## reduced-density amorphous InGaZnO4 (ρ = 5.53 g cm⁻³), Ga atom (neighbours O at 1.84, 1.86, 1.87 and 1.89 Å; nearest metal Zn at 3.05 Å), defect-free, quenched sample 6
r²SCAN ΔSCF results
remark: not checked against measurements; a learned potential made the glass
Ga 2p core-level shift (CLS) from the mean Ga binding energy in the pristine film: 0.21 eV

## GaN(0001) with an overlayer of Al2O3, Ga atom (bonded to 3 N at 1.99 to 2.03 Å and 1 Al at 2.69 Å; 1.6 Å from the defect's centre; 0.7 Å into the GaN from the interface at the Ga face (0001) of GaN) at an O vacancy (charge 0; 0.8 Å into the amorphous Al2O3 from the interface at the Ga face (0001) of GaN) in a stack
r²SCAN ΔSCF on HSE06 geometries results
remark: atoms' shifts narrowly missed their lab check; one small model of the interface; the glass has partly ordered
Ga 2p BE shift (reference: mean line position inside defect-free GaN): -0.44 eV

## alpha-quartz SiO2 (#154), H interstitial neighboring substitutional Ga on the Si site, charge 0, atom: Ga with 4 O at 1.77 to 1.99 Å, part of the defect
HSE06 ΔSCF on r²SCAN geometries results
remark: such values missed their lab check, which had only other elements
Ga 2p core-level shift with respect to Ga_Si in the -1 charge state: 1.77 eV

## monoclinic Ga2O3, O interstitial, charge -2, atom: Ga with 5 O at 1.84 to 2.05 Å, 2.1 Å from the defect
PBEsol ΔSCF on r²SCAN geometries results
remark: such values missed their lab check, which had only other elements
ΔE_B(Ga 2p) relative to the same site in the perfect lattice: -1.04 eV
Ga 2p XPS chemical shift vs. the mean of all gallium sites in the defect-free crystal: -0.97 eV

## amorphous InGaZnO_x (In/Ga/Zn molar ratio 4/2/3), Ga atom (neighbours O at 1.79, 1.93, 1.99, 2.00 and 2.02 Å; nearest metal Ga at 2.92 Å), defect-free, quenched sample 4
LAK ΔSCF on r²SCAN geometries results
remark: not checked against measurements; a learned potential made the glass
Ga 2p core-level shift (CLS) from the mean Ga binding energy in the pristine film: -0.37 eV

## gallium zinc oxide (amorphous, 2 Ga per 1 Zn), metal with a share of the trapped electrons at an O vacancy holding one H (charge -1; with two electrons trapped on metals)
r²SCAN ΔSCF results
remark: not checked against measurements; a learned potential made the glass; without the cell's charged background, about 0.2 eV higher per unit of positive charge; some sites include a lasting rearrangement of the glass; most sites are probably less stable than at charge +1
Ga 2p XPS binding-energy shift from the element's average in the defect-free film (mean over 11 Ga-occupied sites): -0.48 eV
minimum Ga 2p core-level shift (CLS) across 11 Ga sites, referenced to the mean Ga binding energy in the defect-free film: -0.87 eV
ΔBE(Ga 2p) relative to the Ga mean in the defect-free film (max of 11 Ga sites): -0.20 eV

## cubic GaAs, As interstitial, charge -1, atom: Ga with 4 As at 2.34 to 2.49 Å, 2.3 Å from the defect
HSE06 ΔSCF on r²SCAN geometries results
remark: such values missed their lab check, which had only other elements; one k-point can split like atoms by about 0.3 eV
Ga 2p binding energy shift with respect to the pristine bulk: -0.59 eV

## indium gallium oxide (amorphous, 3 In per 1 Ga), Ga atom (neighbours O at 1.87, 1.89 and 1.89 Å; H at 1.53 Å; nearest metal In at 3.00 Å; 1.53 Å from the defect) at interstitial H (charge -1; as H on metal; nearest metals Ga at 1.5 Å, In at 2.3 Å, In at 2.5 Å, In at 3.3 Å and Ga at 3.4 Å)
r²SCAN ΔSCF results
remark: not checked against measurements; a learned potential made the glass; usually not the lowest form at this charge; includes a lasting rearrangement of the glass; without the cell's charged background, about 0.2 eV higher per unit of positive charge
Ga 2p core-level shift (CLS) from the mean Ga binding energy in the pristine film: -0.37 eV

## amorphous InGaZnO_x (In/Ga/Zn molar ratio 2/1/1), Ga atom (neighbours O at 1.87, 1.87 and 1.89 Å; H at 1.54 Å; nearest metal In at 3.00 Å; 1.54 Å from the defect) at interstitial H (charge -1; as H on metal; nearest metals Ga at 1.5 Å, In at 2.3 Å, In at 2.9 Å, In at 3.1 Å and In at 3.3 Å)
LAK ΔSCF on r²SCAN geometries results
remark: not checked against measurements; a learned potential made the glass; usually not the lowest form at this charge; includes a lasting rearrangement of the glass; without the cell's charged background, about 0.2 eV higher per unit of positive charge
Ga 2p core-level shift (CLS) from the mean Ga binding energy in the pristine film: 0.27 eV

## indium gallium oxide (amorphous, 1 In per 1 Ga), Ga atom (neighbours O at 1.90, 1.92, 1.94 and 1.97 Å; H at 1.68 Å; nearest metal Ga at 3.11 Å; 1.68 Å from the defect) at an O vacancy holding two H (charge 0; as two H on metals; the missing O was bonded to 1 In and 2 Ga; nearest metals Ga at 1.8 Å, In at 2.1 Å, Ga at 2.9 Å, Ga at 3.0 Å and Ga at 3.3 Å)
LAK ΔSCF on r²SCAN geometries results
remark: not checked against measurements; a learned potential made the glass; includes a lasting rearrangement of the glass
Ga 2p core-level shift (CLS) from the mean Ga binding energy in the pristine film: -0.41 eV

## wurtzite GaN (P63mc), Na on Ga's site, charge -2, atom: Ga with 4 N at 1.87 to 1.97 Å, 3.2 Å from the defect
r²SCAN ΔSCF results
remark: such values missed their lab check, which had only other elements
Ga 2p binding energy shift with respect to the pristine bulk: -0.97 eV
Ga 2p BE shift due to initial-state effects, relative to the perfect lattice: -0.96 eV
core-hole screening component of the gallium 2p XPS chemical shift vs. the defect-free crystal: -0.01 eV

## amorphous Ga-Zn oxide (Ga:Zn = 1:1), random atom, defect-free
LAK ΔSCF on r²SCAN geometries results
remark: not checked against measurements; a learned potential made the glass
Ga 2p BE shift vs. the defect-free film's Ga mean (average of 4 sites): -0.04 eV
ΔBE(Ga 2p) relative to the Ga mean in the defect-free film (min of 4 sites): -0.40 eV
XPS binding-energy shift of Ga 2p from the gallium average in the defect-free film (highest value among 4 sites): 0.33 eV
1σ spread of the Ga 2p core-level binding-energy shift over 4 sites: 0.30 eV
O 1s BE shift vs. the defect-free film's O mean (average of 16 sites): -0.15 eV
ΔBE(O 1s) relative to the O mean in the defect-free film (min of 16 sites): -0.57 eV

## gallium zinc oxide (amorphous, 5 Ga per 1 Zn), Ga atom (with a share of the trapped electrons; neighbours O at 1.88, 1.93 and 1.94 Å; nearest metal Ga at 2.47 Å; 2.36 Å from the defect) at interstitial H (charge -1; as a hydroxyl; nearest metals Ga at 2.4 Å, Ga at 2.4 Å, Zn at 2.9 Å, Ga at 2.9 Å and Ga at 3.3 Å)
HSE06 ΔSCF on r²SCAN geometries results
remark: not checked against measurements; a learned potential made the glass; metals trap two of the electrons, and in HSE06 such forms are almost never as stable as charge +1; without the cell's charged background, about 0.2 eV higher per unit of positive charge
Ga 2p core-level shift (CLS) from the mean Ga binding energy in the pristine film: -0.28 eV

## amorphous InGaZnO_x (In/Ga/Zn molar ratio 1/3/2), Ga atom (with a share of the trapped electrons; neighbours O at 1.92, 1.93 and 1.99 Å; nearest metal Zn at 2.52 Å; 1.44 Å from the defect) at an O vacancy (charge 0; the missing O was bonded to 1 In, 1 Ga and 1 Zn; nearest metals Ga at 1.4 Å, Zn at 1.6 Å, In at 2.4 Å, Ga at 3.1 Å and In at 3.4 Å)
r²SCAN ΔSCF results
remark: not checked against measurements; a learned potential made the glass
Ga 2p core-level shift (CLS) from the mean Ga binding energy in the pristine film: -0.19 eV

## amorphous In-Ga oxide (In:Ga = 1:5), Ga atom (with a share of the trapped electrons; neighbours O at 1.90, 1.90 and 1.92 Å; nearest metal Ga at 2.56 Å; 1.35 Å from the defect) at an O vacancy (charge 0; the missing O was bonded to 4 Ga; nearest metals Ga at 1.3 Å, Ga at 1.6 Å, Ga at 2.3 Å, Ga at 2.3 Å and Ga at 3.4 Å)
HSE06 ΔSCF on r²SCAN geometries results
remark: not checked against measurements; a learned potential made the glass
Ga 2p core-level shift (CLS) from the mean Ga binding energy in the pristine film: -0.50 eV

## amorphous InGaZnO_x (In/Ga/Zn molar ratio 1/1/2), Ga atom (with a share of the trapped electrons; neighbours O at 1.90, 1.93 and 2.06 Å; nearest metal Zn at 2.67 Å; 3.5 Å from the defect) at an O vacancy holding one H (charge -1; as H on metal; the missing O was bonded to 2 Ga and 1 Zn; nearest metals Ga at 1.6 Å, Zn at 2.0 Å, In at 3.0 Å, Zn at 3.2 Å and Zn at 3.4 Å)
r²SCAN ΔSCF results
remark: not checked against measurements; a learned potential made the glass; it may ionize in a larger cell; metals trap two of the electrons, and in HSE06 such forms are almost never as stable as charge +1; includes a lasting rearrangement of the glass; without the cell's charged background, about 0.2 eV higher per unit of positive charge
Ga 2p core-level shift (CLS) from the mean Ga binding energy in the pristine film: -1.03 eV